Simulation summary

Q: What does r²SCAN give for Ir$_6$CoCr$_5$ in Immm?
A: The formation energy is -0.2 eV per atom.

Task: estimate the r²SCAN result for AuSrAs$_2$ in Cmcm.
Answer: field gradient Vzz (Sr) 2.28 ×10²¹ V/m², field gradient's asymmetry (Sr) 0.00, quadrupole coupling size (Sr) 16.8 MHz and highest NQR line (Sr) 2.81 MHz